Computed values

* Ge<sub>5</sub>Si<sub>3</sub> in P3m1, #156, uniaxial strain ε = -0.8% along [1-100]: Tersoff (force field) mean atomic volume 21.5 Å³/atom
* Fe2CoPd in P4/mmm: PBEsol mean atomic volume 12.1 Å³/atom